Crystal; Space group; System; Functional; Remark; Result
beta-W-type InNb3; -; r2SCAN structure; r2SCAN meta-GGA; the lattice has imaginary phonons at 295 K in one or more functionals; "specific Sharvin conductance, (001) plane 0.826 ×10¹⁵ S/m²; specific Sharvin conductance, (110) plane 0.869 ×10¹⁵ S/m²; specific Sharvin conductance, (111) plane 0.885 ×10¹⁵ S/m²"
NiLuC2; Amm2, no. 38; r2SCAN structure, axes a < b < c; r2SCAN meta-GGA; the lattice has imaginary phonons at 295 K in one or more functionals; "specific Sharvin conductance, (001) plane 0.172 ×10¹⁵ S/m²; specific Sharvin conductance, (100) plane 0.585 ×10¹⁵ S/m²; specific Sharvin conductance, (010) plane 0.265 ×10¹⁵ S/m²; specific Sharvin conductance, (110) plane 0.470 ×10¹⁵ S/m²; specific Sharvin conductance, (101) plane 0.511 ×10¹⁵ S/m²; specific Sharvin conductance, (011) plane 0.236 ×10¹⁵ S/m²"
Ir2LaSi2; I4/mmm, no. 139; r2SCAN structure; HSE06 hybrid DFT; -; "specific Sharvin conductance, (001) plane 0.537 ×10¹⁵ S/m²; specific Sharvin conductance, (100) plane 0.315 ×10¹⁵ S/m²; specific Sharvin conductance, (110) plane 0.304 ×10¹⁵ S/m²; specific Sharvin conductance, (101) plane 0.360 ×10¹⁵ S/m²; specific Sharvin conductance, (111) plane 0.335 ×10¹⁵ S/m²"
Li2ZnSi; P63/mmc; r2SCAN structure; HSE06 hybrid DFT; -; "specific Sharvin conductance, (0001) plane 0.0668 ×10¹⁵ S/m²; specific Sharvin conductance, (10-10) plane 0.183 ×10¹⁵ S/m²; specific Sharvin conductance, (11-20) plane 0.183 ×10¹⁵ S/m²; specific Sharvin conductance, (10-11) plane 0.172 ×10¹⁵ S/m²"
Hg4Ni; Im-3m, no. 229; r2SCAN structure; DFT (PBEsol); -; "specific Sharvin conductance, (001) plane 0.281 ×10¹⁵ S/m²; specific Sharvin conductance, (110) plane 0.299 ×10¹⁵ S/m²; specific Sharvin conductance, (111) plane 0.316 ×10¹⁵ S/m²"
ZrSb2; Pnnm; r2SCAN structure, axes c < a < b; r2SCAN + SOC; -; "specific Sharvin conductance, (001) plane 0.0831 ×10¹⁵ S/m²; specific Sharvin conductance, (100) plane 0.0642 ×10¹⁵ S/m²; specific Sharvin conductance, (010) plane 0.109 ×10¹⁵ S/m²; specific Sharvin conductance, (110) plane 0.0796 ×10¹⁵ S/m²; specific Sharvin conductance, (101) plane 0.0827 ×10¹⁵ S/m²; specific Sharvin conductance, (011) plane 0.0860 ×10¹⁵ S/m²"
RhLaSi; P2_13, no. 198; r2SCAN structure; r2SCAN + SOC; -; "specific Sharvin conductance, (001) plane 0.194 ×10¹⁵ S/m²; specific Sharvin conductance, (110) plane 0.196 ×10¹⁵ S/m²; specific Sharvin conductance, (111) plane 0.201 ×10¹⁵ S/m²"
beta-tungsten monoboride; -; r2SCAN structure, axes c < a < b; DFT (PBEsol); -; "specific Sharvin conductance, (001) plane 1.24 ×10¹⁵ S/m²; specific Sharvin conductance, (100) plane 0.958 ×10¹⁵ S/m²; specific Sharvin conductance, (010) plane 1.01 ×10¹⁵ S/m²; specific Sharvin conductance, (110) plane 0.977 ×10¹⁵ S/m²; specific Sharvin conductance, (101) plane 1.08 ×10¹⁵ S/m²; specific Sharvin conductance, (011) plane 1.20 ×10¹⁵ S/m²"
LiIr; P-6m2; -; DFT (PBEsol); not checked against measurements; "specific Sharvin conductance, (0001) plane 0.0750 ×10¹⁵ S/m²; specific Sharvin conductance, (10-10) plane 1.17 ×10¹⁵ S/m²; specific Sharvin conductance, (11-20) plane 1.23 ×10¹⁵ S/m²; specific Sharvin conductance, (10-11) plane 1.04 ×10¹⁵ S/m²; ballistic conductance per area, mean over all planes 0.947 ×10¹⁵ S/m²"
CsCl-type RhLu; -; r2SCAN structure; LAK; -; "specific Sharvin conductance, (001) plane 0.443 ×10¹⁵ S/m²; specific Sharvin conductance, (110) plane 0.472 ×10¹⁵ S/m²; specific Sharvin conductance, (111) plane 0.482 ×10¹⁵ S/m²"
NiZrH3; Cmcm, no. 63; r2SCAN structure, axes a < c < b; LAK; -; "specific Sharvin conductance, (001) plane 0.515 ×10¹⁵ S/m²; specific Sharvin conductance, (100) plane 0.571 ×10¹⁵ S/m²; specific Sharvin conductance, (010) plane 0.455 ×10¹⁵ S/m²; specific Sharvin conductance, (110) plane 0.570 ×10¹⁵ S/m²; specific Sharvin conductance, (101) plane 0.584 ×10¹⁵ S/m²; specific Sharvin conductance, (011) plane 0.498 ×10¹⁵ S/m²"
LaCuGe2; Cmcm; r2SCAN structure, axes c < a < b; HSE06 hybrid DFT; -; specific Sharvin conductance, (111) plane 0.303 ×10¹⁵ S/m²
Mg; I4/mmm; -; HSE06 hybrid DFT; "not checked against measurements; the lattice has imaginary phonons at 295 K in one or more functionals"; "specific Sharvin conductance, (001) plane 0.961 ×10¹⁵ S/m²; specific Sharvin conductance, (100) plane 0.958 ×10¹⁵ S/m²; specific Sharvin conductance, (110) plane 0.962 ×10¹⁵ S/m²; specific Sharvin conductance, (101) plane 0.955 ×10¹⁵ S/m²; specific Sharvin conductance, (111) plane 0.960 ×10¹⁵ S/m²; ballistic conductance per area, mean over all planes 0.956 ×10¹⁵ S/m²"
La7Ni3; P63mc; r2SCAN structure; r2SCAN meta-GGA; -; "specific Sharvin conductance, (0001) plane 0.283 ×10¹⁵ S/m²; specific Sharvin conductance, (10-10) plane 0.215 ×10¹⁵ S/m²; specific Sharvin conductance, (11-20) plane 0.218 ×10¹⁵ S/m²; specific Sharvin conductance, (10-11) plane 0.260 ×10¹⁵ S/m²"
D024 Pd3Zr; -; r2SCAN structure; DFT (PBEsol); -; "specific Sharvin conductance, (0001) plane 0.272 ×10¹⁵ S/m²; specific Sharvin conductance, (10-10) plane 0.188 ×10¹⁵ S/m²; specific Sharvin conductance, (11-20) plane 0.186 ×10¹⁵ S/m²; specific Sharvin conductance, (10-11) plane 0.200 ×10¹⁵ S/m²"
Pd2B; Pnnm; r2SCAN structure, axes c < a < b; DFT (PBEsol); -; specific Sharvin conductance, (111) plane 0.561 ×10¹⁵ S/m²
Ni3Zr2Si4; Cmce, no. 64; r2SCAN structure, axes a < c < b; LAK; -; specific Sharvin conductance, (111) plane 0.405 ×10¹⁵ S/m²
PbZn5La2; Cmcm, no. 63; r2SCAN structure, axes a < c < b; r2SCAN + SOC; -; "specific Sharvin conductance, (001) plane 0.235 ×10¹⁵ S/m²; specific Sharvin conductance, (100) plane 0.380 ×10¹⁵ S/m²; specific Sharvin conductance, (010) plane 0.178 ×10¹⁵ S/m²; specific Sharvin conductance, (110) plane 0.370 ×10¹⁵ S/m²; specific Sharvin conductance, (101) plane 0.357 ×10¹⁵ S/m²; specific Sharvin conductance, (011) plane 0.227 ×10¹⁵ S/m²"
Lu7Te; Cmcm, no. 63; r2SCAN structure, axes a < b < c; r2SCAN + SOC; a lower, magnetic state may exist; "specific Sharvin conductance, (001) plane 0.132 ×10¹⁵ S/m²; specific Sharvin conductance, (100) plane 0.440 ×10¹⁵ S/m²; specific Sharvin conductance, (010) plane 0.150 ×10¹⁵ S/m²; specific Sharvin conductance, (110) plane 0.425 ×10¹⁵ S/m²; specific Sharvin conductance, (101) plane 0.432 ×10¹⁵ S/m²; specific Sharvin conductance, (011) plane 0.149 ×10¹⁵ S/m²"
Ta2LaLi2O7; I4/mmm, no. 139; r2SCAN structure; r2SCAN + SOC; -; "specific Sharvin conductance, (001) plane 0.00564 ×10¹⁵ S/m²; specific Sharvin conductance, (100) plane 0.234 ×10¹⁵ S/m²; specific Sharvin conductance, (110) plane 0.247 ×10¹⁵ S/m²; specific Sharvin conductance, (101) plane 0.229 ×10¹⁵ S/m²; specific Sharvin conductance, (111) plane 0.244 ×10¹⁵ S/m²"
Cu2HfIn; Fm-3m; r2SCAN structure; DFT (PBEsol); -; "specific Sharvin conductance, (001) plane 0.567 ×10¹⁵ S/m²; specific Sharvin conductance, (110) plane 0.600 ×10¹⁵ S/m²; specific Sharvin conductance, (111) plane 0.636 ×10¹⁵ S/m²"
AgSr; Pnma, no. 62; r2SCAN structure, axes b < c < a; r2SCAN meta-GGA; -; "specific Sharvin conductance, (001) plane 0.272 ×10¹⁵ S/m²; specific Sharvin conductance, (100) plane 0.333 ×10¹⁵ S/m²; specific Sharvin conductance, (010) plane 0.362 ×10¹⁵ S/m²; specific Sharvin conductance, (110) plane 0.385 ×10¹⁵ S/m²; specific Sharvin conductance, (101) plane 0.282 ×10¹⁵ S/m²; specific Sharvin conductance, (011) plane 0.341 ×10¹⁵ S/m²"
La2Rh7; R-3m; r2SCAN structure; DFT (PBEsol); -; "specific Sharvin conductance, (0001) plane 0.381 ×10¹⁵ S/m²; specific Sharvin conductance, (10-10) plane 0.600 ×10¹⁵ S/m²; specific Sharvin conductance, (11-20) plane 0.615 ×10¹⁵ S/m²; specific Sharvin conductance, (10-11) plane 0.598 ×10¹⁵ S/m²"
Nb3B4; Immm, no. 71; r2SCAN structure, axes a < b < c; LAK; -; specific Sharvin conductance, (111) plane 0.722 ×10¹⁵ S/m²
Ni12Zr2P7; P-6, no. 174; r2SCAN structure; HSE06 hybrid DFT; -; "specific Sharvin conductance, (0001) plane 0.273 ×10¹⁵ S/m²; specific Sharvin conductance, (10-10) plane 0.149 ×10¹⁵ S/m²; specific Sharvin conductance, (11-20) plane 0.148 ×10¹⁵ S/m²; specific Sharvin conductance, (10-11) plane 0.260 ×10¹⁵ S/m²"
Sn7La3; Cmmm, no. 65; r2SCAN structure, axes a < c < b; HSE06 hybrid DFT; -; "specific Sharvin conductance, (001) plane 0.310 ×10¹⁵ S/m²; specific Sharvin conductance, (100) plane 0.351 ×10¹⁵ S/m²; specific Sharvin conductance, (010) plane 0.251 ×10¹⁵ S/m²; specific Sharvin conductance, (110) plane 0.350 ×10¹⁵ S/m²; specific Sharvin conductance, (101) plane 0.321 ×10¹⁵ S/m²; specific Sharvin conductance, (011) plane 0.311 ×10¹⁵ S/m²"
C49 zirconium disilicide; -; -; RPBE; not checked against measurements; "specific Sharvin conductance, (111) plane 0.343 ×10¹⁵ S/m²; ballistic conductance per area, mean over all planes 0.312 ×10¹⁵ S/m²"
Rh3La; P6_3/mmc, no. 194; r2SCAN structure; HSE06 hybrid DFT; -; "specific Sharvin conductance, (0001) plane 0.473 ×10¹⁵ S/m²; specific Sharvin conductance, (10-10) plane 0.544 ×10¹⁵ S/m²; specific Sharvin conductance, (11-20) plane 0.570 ×10¹⁵ S/m²; specific Sharvin conductance, (10-11) plane 0.553 ×10¹⁵ S/m²"
PtScGe; Pnma, no. 62; r2SCAN structure, axes b < a < c; r2SCAN + SOC; -; "specific Sharvin conductance, (001) plane 0.261 ×10¹⁵ S/m²; specific Sharvin conductance, (100) plane 0.336 ×10¹⁵ S/m²; specific Sharvin conductance, (010) plane 0.547 ×10¹⁵ S/m²; specific Sharvin conductance, (110) plane 0.485 ×10¹⁵ S/m²; specific Sharvin conductance, (101) plane 0.316 ×10¹⁵ S/m²; specific Sharvin conductance, (011) plane 0.495 ×10¹⁵ S/m²"
Zr3Al; Pm-3m; -; HSE06 hybrid DFT; not checked against measurements; "specific Sharvin conductance, (001) plane 0.515 ×10¹⁵ S/m²; specific Sharvin conductance, (110) plane 0.513 ×10¹⁵ S/m²; specific Sharvin conductance, (111) plane 0.497 ×10¹⁵ S/m²; ballistic conductance per area, mean over all planes 0.512 ×10¹⁵ S/m²"
AuLa; Cmcm, no. 63; r2SCAN structure, axes a < c < b; r2SCAN meta-GGA; -; specific Sharvin conductance, (111) plane 0.479 ×10¹⁵ S/m²
D022 VNi3; I4/mmm; -; r2SCAN + SOC; not checked against measurements; "specific Sharvin conductance, (001) plane 0.634 ×10¹⁵ S/m²; specific Sharvin conductance, (100) plane 0.588 ×10¹⁵ S/m²; specific Sharvin conductance, (110) plane 0.626 ×10¹⁵ S/m²; specific Sharvin conductance, (101) plane 0.598 ×10¹⁵ S/m²; specific Sharvin conductance, (111) plane 0.631 ×10¹⁵ S/m²; ballistic conductance per area, mean over all planes 0.622 ×10¹⁵ S/m²"